amorphous InGaZnO4 of low density (4.75 g/cm³), O atom (bonded to 1 In, 1 Ga and 2 Zn at 1.87 to 2.23 Å), defect-free, quenched sample 1 by HSE06 on r²SCAN geometries (remark: such values missed their lab check; a learned potential made the glass) -> C_Q(¹⁷O) 3.39 MHz
amorphous In2O3 (a-In2O3), O atom (bonded to 4 In; 3.26 Å from the defect) at an O vacancy holding one H (charge +1; as H on metal; the missing O was bonded to 4 In; nearest metals In at 1.9 Å, In at 2.2 Å, In at 2.3 Å, In at 2.5 Å and In at 3.7 Å) by LAK on r²SCAN geometries (remark: such values missed their lab check; a learned potential made the glass; the sign means little, as η is near 1) -> C_Q(¹⁷O) -2.77 MHz
amorphous 4:2:3 indium-gallium-zinc oxide, O atom (bonded to 2 In and 1 Zn at 1.91 to 2.06 Å), defect-free quenched configuration #3 by HSE06 on r²SCAN geometries (remark: such values missed their lab check; a learned potential made the glass) -> C_Q(¹⁷O) 5.08 MHz
amorphous 5:1:3 indium-gallium-zinc oxide, O atom (bonded to 2 In and 1 Zn at 1.98 to 2.11 Å), defect-free quenched configuration #1 by LAK on r²SCAN geometries (remark: such values missed their lab check; a learned potential made the glass) -> C_Q(¹⁷O) 5.10 MHz
amorphous 1:3:2 indium-gallium-zinc oxide, O atom (bonded to 1 In, 1 Ga and 1 Zn; 1.63 Å from the defect) at interstitial H (charge -1; as a hydroxyl; nearest metals Ga at 2.4 Å, Ga at 2.5 Å, Zn at 2.6 Å, Zn at 2.7 Å and In at 2.8 Å) by DFT (r2SCAN) (remark: such values missed their lab check; a learned potential made the glass; metals trap two of the electrons, and in HSE06 such forms are almost never as stable as charge +1) -> C_Q(¹⁷O) -4.62 MHz, asymmetry ηQ of the quadrupole coupling tensor 0.77
amorphous ternary oxide containing indium and gallium in a mole ratio of 3 to 1, O atom (bonded to 4 In and 1 Ga at 2.15 to 2.51 Å), defect-free quenched configuration #4 by DFT (r2SCAN) (remark: such values missed their lab check; a learned potential made the glass) -> C_Q(¹⁷O) 2.13 MHz, asymmetry ηQ of the quadrupole coupling tensor 0.26
amorphous ternary oxide containing indium and zinc in a mole ratio of 1 to 5, O atom (bonded to 1 In and 3 Zn; 3.28 Å from the defect) at an O vacancy holding one H (charge -1; as H on metal; the missing O was bonded to 4 Zn; nearest metals Zn at 1.8 Å, Zn at 1.9 Å, Zn at 2.2 Å, Zn at 2.8 Å and Zn at 3.4 Å) by DFT (r2SCAN) (remark: such values missed their lab check; a learned potential made the glass; it may ionize in a larger cell; metals trap two of the electrons, and in HSE06 such forms are almost never as stable as charge +1) -> C_Q(¹⁷O) 5.64 MHz, asymmetry ηQ of the quadrupole coupling tensor 0.34
amorphous 3:1:2 indium-gallium-zinc oxide, O atom (bonded to 1 In and 2 Ga; 2.81 Å from the defect) at interstitial H (charge +1; as a hydroxyl; nearest metals Ga at 2.4 Å, In at 2.6 Å, In at 2.6 Å, Zn at 2.7 Å and In at 2.8 Å) by HSE06 on r²SCAN geometries (remark: such values missed their lab check; a learned potential made the glass) -> C_Q(¹⁷O) 5.15 MHz
amorphous ternary oxide containing gallium and zinc in a mole ratio of 1 to 1, O atom (bonded to 2 Ga and 1 Zn; 3.28 Å from the defect) at an O vacancy holding one H (charge -1; as H on metal; the missing O was bonded to 3 Ga; nearest metals Ga at 1.8 Å, Ga at 1.9 Å, Ga at 2.3 Å, Zn at 3.1 Å and Zn at 3.2 Å) by LAK on r²SCAN geometries (remark: such values missed their lab check; a learned potential made the glass; metals trap two of the electrons, and in HSE06 such forms are almost never as stable as charge +1) -> C_Q(¹⁷O) 4.37 MHz
amorphous In-Ga-Zn oxide (In:Ga:Zn = 1:1:2), O atom (bonded to 1 Ga and 3 Zn; 3.68 Å from the defect) at an O vacancy holding two H (charge 0; as two H on metals; the missing O was bonded to 1 In, 1 Ga and 2 Zn; nearest metals In at 1.9 Å, Zn at 2.4 Å, Zn at 2.4 Å, Ga at 2.7 Å and Zn at 3.4 Å) by HSE06 on r²SCAN geometries (remark: such values missed their lab check; a learned potential made the glass; includes a lasting rearrangement of the glass) -> C_Q(¹⁷O) -2.37 MHz
amorphous In-Ga oxide (In:Ga = 1:1), O atom (bonded to 1 In and 2 Ga at 1.82 to 2.10 Å), defect-free, quenched sample 4 by r²SCAN with semicore states (remark: such values missed their lab check; a learned potential made the glass) -> C_Q(¹⁷O) 5.72 MHz
amorphous Ga2O3 (a-Ga2O3), O atom (bonded to 3 Ga at 1.85 to 1.98 Å) (the higher in coupling of 2 such), defect-free quenched configuration #3 by HSE06 on r²SCAN geometries (remark: such values missed their lab check; a learned potential made the glass) -> C_Q(¹⁷O) 4.02 MHz
amorphous ternary oxide containing indium and zinc in a mole ratio of 1 to 1, O atom (bonded to 3 In and 1 Zn; 2.64 Å from the defect) at an O vacancy holding one H (charge -1; as H on metal; the missing O was bonded to 2 In and 1 Zn; nearest metals In at 1.9 Å, Zn at 2.1 Å, In at 2.2 Å, In at 3.2 Å and Zn at 3.6 Å) by LAK on r²SCAN geometries (remark: such values missed their lab check; a learned potential made the glass; the structure isn't a minimum in HSE06; it may ionize in a larger cell; metals trap two of the electrons, and in HSE06 such forms are almost never as stable as charge +1) -> C_Q(¹⁷O) 2.02 MHz
amorphous In-Ga-Zn oxide (In:Ga:Zn = 2:1:1), O atom (bonded to 1 In, 2 Ga and 1 Zn; 3.00 Å from the defect) at an O vacancy (charge 0; the missing O was bonded to 3 In and 1 Zn; nearest metals In at 1.8 Å, In at 2.0 Å, Zn at 2.1 Å, In at 2.6 Å and Ga at 3.3 Å) by DFT (r2SCAN) (remark: such values missed their lab check; a learned potential made the glass) -> C_Q(¹⁷O) 1.89 MHz, asymmetry ηQ of the quadrupole coupling tensor 0.81
amorphous 2:2:1 indium-gallium-zinc oxide, O atom (bonded to 1 In and 2 Zn at 1.89 to 2.12 Å), defect-free quenched configuration #2 by HSE06 on r²SCAN geometries (remark: such values missed their lab check; a learned potential made the glass) -> C_Q(¹⁷O) 4.86 MHz
amorphous 2:3:1 indium-gallium-zinc oxide, O atom (bonded to 2 Ga and 1 Zn at 1.83 to 1.98 Å), defect-free quenched configuration #2 by DFT (r2SCAN) (remark: such values missed their lab check; a learned potential made the glass) -> C_Q(¹⁷O) 5.16 MHz, asymmetry ηQ of the quadrupole coupling tensor 0.52
amorphous 3:1:1 indium-gallium-zinc oxide, O atom (bonded to 4 In; 3.68 Å from the defect) at interstitial H (charge -1; as a hydroxyl; nearest metals In at 2.7 Å, In at 2.7 Å, In at 2.9 Å, In at 3.0 Å and Ga at 3.0 Å) by LAK on r²SCAN geometries (remark: such values missed their lab check; a learned potential made the glass; metals trap two of the electrons, and in HSE06 such forms are almost never as stable as charge +1) -> C_Q(¹⁷O) 2.04 MHz
amorphous ternary oxide containing indium and zinc in a mole ratio of 2 to 1, O atom (bonded to 1 In and 2 Zn; 1.71 Å from the defect) at interstitial H (charge -1; as a hydroxyl; nearest metals In at 2.6 Å, Zn at 2.7 Å, In at 2.7 Å, In at 2.7 Å and Zn at 2.8 Å) by DFT (r2SCAN) (remark: such values missed their lab check; a learned potential made the glass; it may ionize in a larger cell; metals trap two of the electrons, and in HSE06 such forms are almost never as stable as charge +1) -> C_Q(¹⁷O) 3.68 MHz, asymmetry ηQ of the quadrupole coupling tensor 0.74
amorphous In-Ga-Zn oxide (In:Ga:Zn = 10:1:1), O atom (bonded to 4 In at 2.15 to 2.32 Å), defect-free, quenched sample 2 by DFT (r2SCAN) (remark: such values missed their lab check; a learned potential made the glass) -> C_Q(¹⁷O) 1.74 MHz, asymmetry ηQ of the quadrupole coupling tensor 0.50